Computed values

Crystal  Symmetry  Method  4p orbital population per Ge atom (occupied states)  Normalized first moment of the occupied Ge 4p projected density of states about E_F [eV]
Pd14CuGe  Amm2  r²SCAN  2.6  -4.43